Computed values

We ran r2SCAN with spin–orbit coupling on electron transport in ZrPdSi (space group #62) (remark: The undoped crystal's own electrons and holes change the coefficient by 10 μV/K or more up to 10²⁰ per cm³ at 300 K, up to 10²¹ at 600 K and up to 10²¹ at 900 K, and the second set's often at heavier doping and lower temperature too. Those values hang on the overlap, and on giving electrons and holes the same relaxation time. HSE06 gives these bands no gap) and found that its thermoelectric power (TEP) at 900 K with doping of 1e+18 per cubic centimetre is -17 uV/K, its thermoelectric power (TEP) at 900 K with doping of 1e+19 per cubic centimetre is -18 uV/K, its thermoelectric power (TEP) at 900 K with doping of 1e+20 per cubic centimetre is -26 uV/K and its thermoelectric power (TEP) at 900 K with doping of 1e+21 per cubic centimetre is -78 uV/K.